DFT results

HSE06 gives a complex of hydrogen with silicon-site nitrogen close to where Si₃N₄ meets (001)-oriented Si (at a depth of 4.3 Å in the Si from interface 1) (remark: one site in one model; the passivant doesn't stay bonded at the defect; this method missed its lab check) a thermodynamic transition level ε(+2/0) relative to the Si valence band maximum of 0.27 eV. TASK predicts that the H interstitial near the interfaces of a Hf₀.₅Zr₀.₅O₂/SiO₂/Si(001) gate stack (0.6 Å into a-SiO₂ from interface 2 (first SiO₂-Hf₀.₅Zr₀.₅O₂ interface), bonded to 1 O for q = +1, to 1 Hf for q = -1) (remark: one site in one model; one charge is only metastable; the H stays a proton, with its electrons on the stack's own atoms; its depth differs with its charge; the same calculation in HSE06 missed its lab check) has a thermodynamic transition level ε(0/-1) relative to the Si valence band maximum of -1.12 eV. HISS gives the H interstitial near the interfaces of a HfO₂/SiO₂/Si(001) gate stack (1.3 Å inside the amorphous HfO₂ layer from interface 3 (second SiO₂/HfO₂ boundary), coordinated by 1 O when q = +1 and by 2 Hf when q = -1) (remark: one site in one model; includes a wider rearrangement of the stack; not converged with the cell's size; the same calculation in HSE06 missed its lab check) a thermodynamic transition level ε(+1/-1) relative to the Si valence band maximum of 0.54 eV. TASK predicts that missing O atom near the interface of a SiO₂ film on Si(111) (2.4 Å deep in the a-SiO₂ layer measured from interface 1, bonded to 2 Si) (remark: one site in one model; one charge is only metastable; its rebonding leaves an atom further out short of a bond; the same calculation in HSE06 missed its lab check) has a thermodynamic transition level ε(+2/0) relative to the Si valence band maximum of -0.96 eV. r2SCAN gives N_Si in the vicinity of the Si₄O₅N₂/Si(001) interface (at a depth of 3.9 Å in the Si from interface 1) (remark: one site in one model; one charge is only metastable; the same calculation in HSE06 missed its lab check) a thermodynamic transition level ε(+1/0) relative to the Si valence band maximum of -0.08 eV. HSE06 gives As replacing the dangling-bond Si (backed by two Si and one O) near Al₂O₃ on Si(001) (0.6 Å into the silicon from its lower (001) interface with Al₂O₃ (interface 2)) (remark: one site in one model; one charge is only metastable; this method missed its lab check) a thermodynamic transition level ε(0/-1) relative to the Si valence band maximum of -0.05 eV. HISS gives a Si vacancy with added H near the interface of Si2N2O on Si(001) (3.5 Å into the Si from interface 1) (remark: one site in one model; one charge is only metastable; the same calculation in HSE06 missed its lab check) a thermodynamic transition level ε(-1/-2) relative to the Si valence band maximum of 1.50 eV. HSE06 predicts that a missing silicon atom near the interface of pseudomorphic Si₀.₅Ge₀.₅ on Si(001) (4.8 Å deep on the Si side of interface 1, 4 Si bonds at the site) (remark: one site in one model; this method missed its lab check) has a thermodynamic transition level ε(-1/-2) relative to the Si valence band maximum of 0.83 eV and an EC − Et (-1/-2, Si) of 0.29 eV. HISS gives the H interstitial near the interfaces of a ZrO₂/SiO₂/Si(001) gate stack (1.4 Å into a-SiO₂ from interface 2 (first SiO₂-ZrO₂ interface), bonded to 1 O for q = +1, to 3 Zr for q = -1) (remark: one site in one model; its depth differs with its charge; the same calculation in HSE06 missed its lab check) a thermodynamic transition level ε(+1/-1) relative to the Si valence band maximum of 1.16 eV. HSE06 gives H interstitial near the Si(001) interface with HfO₂ (0.8 Å into the amorphous HfO2 from interface 2, the lower (001) face of Si against HfO2, bonded to 1 O at charge +1, bonded to 2 Hf at charge -1) (remark: one site in one model; its depth differs with its charge; this method missed its lab check) a thermodynamic transition level ε(+1/-1) relative to the Si valence band maximum of 0.88 eV, an EC − Et (+1/-1, Si) of 0.25 eV, a trap energy ET − EV for the +1/-1 transition, with respect to the a-HfO₂ valence band of 3.72 eV and an energy from the +1/-1 transition level up to the amorphous HfO₂ CBM of 1.83 eV.